TlKRb2Br4 in P2/m
functional: N12
remark: doubtful
directionally averaged hole effective mass (harmonic mean): 1.601 m₀